Calculated properties

When Zn-doped 4H-SiC (P6₃mc, 1.3×10²¹ cm⁻³, 2.78% of C sites substituted) (neutral dopants periodically arranged on hexagonal sites (4 Si neighbors, symmetry 3m), undoped lattice constants from r2SCAN, SOC omitted) is calculated with TASK on r2SCAN geometries (remark: not checked against measurements; another form is close in energy, and other methods may prefer it), the calculated mean energy of the third-lowest majority-spin impurity band in the gap (above the valence band edge) is 2.03 eV, the calculated bottom of the third-lowest majority-spin impurity band in the gap (above the valence band edge) is 1.64 eV, the calculated top of the third-lowest majority-spin impurity band in the gap (above the valence band edge) is 2.34 eV, the filling of the third-lowest majority-spin impurity band in the gap is 30 %, the share on Zn of the third-lowest majority-spin impurity band in the gap is 29 % and the share on Zn's neighbors of the third-lowest majority-spin impurity band in the gap is 29 %.